Computed values

* amorphous HfO2 with 6.7 OH per nm², then modified (added HCl: 0.8 per nm²), recoil ejection of HfCl from the surface, kick along the outward normal to the group HfCl as a whole, which has 6 Hf-O bonds to the surface and whose Hf lies 3.26 Å below the highest atom, 1.19 nm² cell at 0 K, one trajectory after a recoil of 20.41 eV: r²SCAN molecular dynamics (remark: may be off, as the trajectory didn't conserve energy well; a learned potential made the glass) potential energy change at 125.8 fs 12.11 eV, potential energy change at 154.3 fs 11.88 eV, potential energy change at 182.8 fs 12.73 eV, potential energy change at 212.8 fs 13.66 eV, potential energy change at 245.8 fs 14.41 eV, potential energy change at 283.3 fs 15.36 eV